DFT results

amorphous Ta2O5 with 4.7 OH per 100 Å² of surface, reaction C4H12NOSi* + H* → C4H13NOSi at a full inhibitor layer of bis(dimethylamino)dimethylsilane (bound by SiMe2(NMe2)2 + H* → SiC4H12N* + C2H7N; 3.1 per nm²), 1.27 nm² of surface per supercell / HSE06-D3(BJ)//r²SCAN+rVV10 (remark: r2SCAN+rVV10 missed its lab check on layers' densities and losses; one patch of a glass that a learned potential made; the slab has a lower form) / activation barrier 0.62 eV / reaction energy (to the adsorbed products) 0.60 eV / reaction energy (to the separated products) 2.26 eV / desorption energy of the gaseous product 1.67 eV
(2×1) Si(100) with one chlorine atom chemisorbed on each atom of the surface dimers, etch step (*Si)2(*SiCl)Si• + SF6(g) → (*Si)2(*SiCl)SiF + SF5(g) (the dangling bond taking F from SF6), simulation box with 1.18 nm² in-plane area / RPBE//r²SCAN+rVV10 (remark: r2SCAN+rVV10 missed its lab check on barriers; semilocal DFT tends to lower or remove radicals' barriers) / activation barrier (from the adsorbed state) 0.31 eV / transition-state energy (relative to the separated reactants) 0.38 eV / reverse barrier (from the adsorbed products) 2.01 eV / overall barrier (largest rise from any state to a later one, desorption included) 0.38 eV
clean Pt(111), reaction RuO4 → RuO3* + O*, 1.07 nm² of surface per supercell / optB88-vdW//r²SCAN+rVV10 (remark: r2SCAN+rVV10 missed its lab check on barriers; a structure isn't fully relaxed; its electronic state is in doubt) / activation barrier (from the adsorbed state) 0.67 eV / transition-state energy (relative to the separated reactants) -1.14 eV
Ru(0001) with 1 ML of H in fcc hollow sites, reaction HfCl4 → HfCl3* + Cl*, 1.01 nm² of surface per supercell / r²SCAN+rVV10 (remark: this method missed its lab check on barriers) / activation barrier (from the adsorbed state) 0.93 eV / transition-state energy (relative to the separated reactants) 0.43 eV